First-principles data

Mo(C6H6)2 on Si-terminated Mo3Si(110) was studied in detailed balance with unit sticking on r2SCAN+rVV10//rev-vdW-DF2 (remark: the same calculation in rev-vdW-DF2 missed its lab check on binding energies), where its log10 k_des(200 °C) in s⁻¹ equals 5.3, its log10 k_des(300 °C) in s⁻¹ equals 7.1 and its log10 k_des(400 °C) in s⁻¹ equals 8.4.